compound  symmetry  functional  result
LaRh2B2N  I4/mmm  r2SCAN  resistivity times mean free path along worst axis 22.3 ×10⁻¹⁶ Ω m²
Ba4AgZn3  Pmm2  r2SCAN  resistivity times mean free path along worst axis 44.7 ×10⁻¹⁶ Ω m²
Ca2PtIn  P4/mmm  r2SCAN  resistivity times mean free path along worst axis 14.4 ×10⁻¹⁶ Ω m²
SrPdIn3  I4mm  r2SCAN  resistivity times mean free path along worst axis 16.3 ×10⁻¹⁶ Ω m²
As₅TeY₆  C2/m, monoclinic  r2SCAN+rVV10  resistivity times mean free path along worst axis 39.1 ×10⁻¹⁶ Ω m²
Al₃Au₂In  P4̄m2, tetragonal  r2SCAN  resistivity times mean free path along worst axis 12.5 ×10⁻¹⁶ Ω m²
CoP₂Ti₆  P6̄2m, hexagonal  r2SCAN  resistivity times mean free path along worst axis 53.6 ×10⁻¹⁶ Ω m²
Ag₂GaZn₄  C2/m, monoclinic  r2SCAN  resistivity times mean free path along worst axis 13.1 ×10⁻¹⁶ Ω m²
DyRhIn  P-62m  r2SCAN  resistivity times mean free path along worst axis 25.0 ×10⁻¹⁶ Ω m²
SbTe5  P2/m  r2SCAN+rVV10  resistivity times mean free path along worst axis 105 ×10⁻¹⁶ Ω m²
Cs₂OsP₂  Ibam, orthorhombic  r2SCAN+rVV10  resistivity times mean free path along worst axis 293 ×10⁻¹⁶ Ω m²
BiPd₈Se₂  P1̄, triclinic  r2SCAN  resistivity times mean free path along worst axis 24.2 ×10⁻¹⁶ Ω m²
Ag5F  Cm  r2SCAN  resistivity times mean free path along worst axis 24.1 ×10⁻¹⁶ Ω m²
FePd₆Zn₅  C2/m, monoclinic  r2SCAN  resistivity times mean free path along worst axis 35.0 ×10⁻¹⁶ Ω m²
Hf3RhAu2Al3  P-62m  r2SCAN  resistivity times mean free path along worst axis 49.6 ×10⁻¹⁶ Ω m²
Pd5Ag6  C2/m  r2SCAN  resistivity times mean free path along worst axis 19.3 ×10⁻¹⁶ Ω m²
Ag2Au4Zn5  C2/m  r2SCAN  resistivity times mean free path along worst axis 13.9 ×10⁻¹⁶ Ω m²
AlAu₃Sc  C2/m, monoclinic  r2SCAN  resistivity times mean free path along worst axis 41.6 ×10⁻¹⁶ Ω m²
As₂BiSeY₄  P2/m, monoclinic  r2SCAN+rVV10  resistivity times mean free path along worst axis 29.2 ×10⁻¹⁶ Ω m²
PdRhW  Cmcm, orthorhombic  r2SCAN  resistivity times mean free path along worst axis 19.6 ×10⁻¹⁶ Ω m²
As₄Ni₂Pd₂Ti₂Zr  Pm, monoclinic  r2SCAN  resistivity times mean free path along worst axis 221 ×10⁻¹⁶ Ω m²
Au₆Mg₃Sr₂  R3̄c, rhombohedral  r2SCAN  resistivity times mean free path along worst axis 22.5 ×10⁻¹⁶ Ω m²
BaCa2MgNi  P4/mmm  r2SCAN  resistivity times mean free path along worst axis 29.5 ×10⁻¹⁶ Ω m²; spin polarisation of current 12 %
Al₄CeRhSi₂  P4/mmm, tetragonal  r2SCAN  resistivity times mean free path along worst axis 41.9 ×10⁻¹⁶ Ω m²
Co₂Hf₂Zr  P4/mbm, tetragonal  r2SCAN  resistivity times mean free path along worst axis 21.8 ×10⁻¹⁶ Ω m²
Ca2AuZn3  Fmmm  r2SCAN  resistivity times mean free path along worst axis 15.6 ×10⁻¹⁶ Ω m²
Ga₂NiRh₄Sc  P4/mmm, tetragonal  r2SCAN  resistivity times mean free path along worst axis 84.4 ×10⁻¹⁶ Ω m²
Ag₇In₂MgSn₂  I4/mmm, tetragonal  r2SCAN  resistivity times mean free path along worst axis 21.5 ×10⁻¹⁶ Ω m²
LaPt₉Y₂  R3̄m, rhombohedral  r2SCAN  resistivity times mean free path along worst axis 22.0 ×10⁻¹⁶ Ω m²
Ca₂InY  P4mm, tetragonal  r2SCAN  resistivity times mean free path along worst axis 32.0 ×10⁻¹⁶ Ω m²; spin polarisation of current -15 %
BaCaPdSi₃  Fmmm, orthorhombic  r2SCAN  resistivity times mean free path along worst axis 66.0 ×10⁻¹⁶ Ω m²
Au₃Ca₂InZn₄  P4̄m2, tetragonal  r2SCAN  resistivity times mean free path along worst axis 26.1 ×10⁻¹⁶ Ω m²